Computed values

According to r2SCAN ΔSCF on r2SCAN+rVV10 geometries, a surface Ir atom (bonded to 9 Ir, and to N of the adsorbate; 0.1 Å above the adsorbate-free surface's top heavy atom) beside intact adsorbed HNEt2 on pristine iridium (111) substrate (adsorbed at an areal density of 0.98/nm²) (remark: its lab check passed, but had no case like this) has an Ir 4f7/2 binding energy (referenced to the Fermi level, calibrated to one measured line) of 60.67 eV, an Ir 4f7/2 relative binding energy (substrate line set to zero) of -0.14 eV, an Ir 4f7/2 XPS shift due to initial-state effects, measured from the substrate's own peak of -0.24 eV and a core-hole screening contribution to the Ir 4f7/2 BE shift relative to the substrate signal of 0.10 eV.